F5RbTi [R-3c, no. 167] by r²SCAN+U -> V/N 17 Å³ per atom